Calculated properties

Crystal; Symmetry; System; Theory; Remark; Result
reaction Ir(C2H4)2(Cp)* → Ir(cyclo[CCHCHCHCH])(C2H4)2* + H* on Si-terminated IrSi(011) (axes b < a < c); -; -; r²SCAN+rVV10//rev-vdW-DF2; the same calculation in rev-vdW-DF2 missed its lab check; energy of the transition state relative to the gas-phase reactant -0.83 eV
gas-phase reaction [LiCl]2 → 2 LiCl; -; -; a collision-limit estimate on r²SCAN-D4//PBE0-D3(BJ); not checked against measurements; "log10 of an upper bound on the high-pressure rate constant in s⁻¹ (200 °C) -6.5; log10 of an upper bound on the high-pressure rate constant in s⁻¹ (300 °C) -2.5; log10 of an upper bound on the high-pressure rate constant in s⁻¹ (400 °C) 0.3"
low-density amorphous structure of InGaZnO4 at 4.75 grams per cubic centimetre; -; "In atom (bonded to 4 O; to 5 O without the defect; 2.46 Å from the defect) at an O vacancy holding one H (charge +1; as H on metal; the missing O was bonded to 2 In and 1 Ga; nearest metals Ga at 1.9 Å, In at 2.1 Å, In at 2.5 Å, Ga at 3.3 Å and In at 3.7 Å)"; HSE06 on r²SCAN geometries; "such values missed their lab check, which had only other elements; a learned potential made the glass"; quadrupole coupling C_Q of ¹¹⁵In -205 MHz
the gas-phase dissociation GaMe2(OEt)⁺ → GaMe(OEt)⁺ + CH3; -; -; ωB97M-V//ωB97X-D3(BJ); not checked against measurements; dissociation energy at 0 K 0.95 eV
alpha-quartz silicon dioxide; P3_221, trigonal; Si vacancy, μ_tot(q = 0) = 0 μB, μ_tot(q = -1) = 1 μB, q = 0 in a metastable atomic configuration; r²SCAN; "may be a broken-symmetry spin state; one charge is never the lowest (negative U); such values missed their lab check"; "relaxation energy (charge 0, from the geometry of charge -1) 1.29 eV; Huang Rhys factor (charge 0, from the geometry of charge -1) 65; effective phonon energy (charge 0, along the 0/-1 configuration coordinate) 15 meV; relaxation energy (charge -1, from the geometry of charge 0) 1.35 eV; Huang Rhys factor (charge -1, from the geometry of charge 0) 45; effective phonon energy (charge -1, along the 0/-1 configuration coordinate) 24 meV"
amorphous ZrO2 between TiN(001) electrodes; -; "O atom (bonded to 3 Zr at 2.06 to 2.21 Å; 4.3 Å into the amorphous ZrO2 from the electrode's outer plane) in a stack"; LAK ΔSCF on r²SCAN geometries; "atoms' shifts narrowly missed their lab check; one small model of the interface; the stack has a lower, rebuilt form; the shift's zero is unsure by a few tenths of an eV"; core-level O 1s binding-energy shift (relative to the mean line 3 to 5.5 Å from the metal in the amorphous ZrO2) 0.14 eV
P at the coincidence interface of Cu(111) with Ta-terminated WC-type TaN(0001); -; one solute atom per 0.66 nm², matched at 4:3 surface cells, rotated by 30°, TaN strained by -0.6% and -0.6%; r²SCAN; "this method missed its lab check; an idealized interface, with no sites tried inside the TaN; the host has moments that may be an artifact; the conductor would break within itself first"; "Rice-Wang change in the work of separation per solute atom (negative if embrittling) (solute on the TaN fracture surface) -1.86 eV; change in the work of separation per area (solute on the TaN fracture surface) -0.45 J/m²"
O vacancy near the amorphous HfO2/amorphous InGaZnO4 interface; -; 0.7 Å deep in the a-InGaZnO4 layer measured from interface 1, bonded to 1 Hf, 1 In and 1 Zn; TASK; "one site in one model; the glass itself may hold the carrier; a nearby site is lower; a lower state of another sort isn't counted; a lower structure may be missing; the same calculation in HSE06 missed its lab check"; transition level above valence band of amorphous InGaZnO4 (+2/0) 1.67 eV
the reaction Ru(CO)4(g) + 6 Al(CH3)3(g) → RuAl6(s) + 4 CO(g) + 18 CH3(g); -; -; RPBE//rev-vdW-DF2; this method missed its lab check, putting depositions too far uphill; "electronic reaction energy 29.87 eV; reaction free energy with each gas at 1 bar (200 °C) 18.83 eV; reaction free energy with each gas at 1 bar (300 °C) 16.88 eV; reaction free energy with each gas at 1 bar (400 °C) 14.96 eV"
single gas-phase pair of neutral N and Pb atoms; -; lowest-energy electronic solution found, vs. two non-interacting atoms; scalar-relativistic CCSD(T); "not checked against measurements; lacks spin-orbit coupling, which matters here"; "interaction energy (0.8 Å apart) 184.0 eV; interaction energy (0.9 Å apart) 114.3 eV; interaction energy (1 Å apart) 71.42 eV; interaction energy (1.1 Å apart) 44.14 eV; interaction energy (1.2 Å apart) 26.49 eV; interaction energy (1.3 Å apart) 15.08 eV"
the third transition state in the aqueous cleavage of the Si-N bond of Si(NH2)2F-NHSiH3 (a cluster model of silicon nitride) by H3PO4 with H3O⁺; -; "3 further explicit waters, etchant at 1 mol/L, its parts already together, associative path; at this point: Si-O forms"; B3LYP-D4/C-PCM; -; "Si-N distance (bond to the leaving group) 1.712 Å; magnitude of the imaginary frequency 77 cm-1; Si-O distance (forming bond) 2.923 Å; angle between the forming bond and the bond to the leaving group 80 degrees"
wurtzite-type GaN(0001) capacitor with N-terminated TiN(111) electrodes at zero bias; -; 8-cation-layer film, NaCl-type TiN coherently strained to it, single domain, atomically abrupt interfaces, polarization pointing from layer 1 to the last layer; r²SCAN+rVV10; "not checked against measurements; the electrode is strained by up to 6.6%; an electrode reconstructed"; "out-of-plane polar cation-anion offset in cation plane 1 0.65 Å; out-of-plane polar cation-anion offset in cation plane 2 0.64 Å; out-of-plane polar cation-anion offset in cation plane 3 0.64 Å; out-of-plane polar cation-anion offset in cation plane 4 0.63 Å; out-of-plane polar cation-anion offset in cation plane 5 0.63 Å; out-of-plane polar cation-anion offset in cation plane 6 0.63 Å"